Simulation summary

1. YCuO2 (space group P2/c): r2SCAN+U E_f -2.66 eV atom⁻¹
2. AgPt5P (space group No. 123): r2SCAN, with independent particles film extinction coefficient at 365 nm 2.80, film n at 365 nm 2.06